Simulation summary

solid Re(C7H11)(CO)3 (C7H11 has SMILES C=C(C)[CH-]C(=C)C), molecular crystal, SG P21/m, 2 f.u./primitive cell, hypothetical packing modeled on the Mn analog
functional: r2SCAN-D4//rev-vdW-DF2
remark: the same calculation in rev-vdW-DF2 missed its lab check on differences between like compounds; melting and decomposition are ignored; this method overstates metal-organics' vapor pressures, on average over tenfold
vapour pressure at 25 °C expressed as log₁₀(p/Pa): 0.8
vapour pressure at 75 °C expressed as log₁₀(p/Pa): 2.9
vapour pressure at 125 °C expressed as log₁₀(p/Pa): 4.5
solid–vapour equilibrium temperature at 1 Torr: 327 K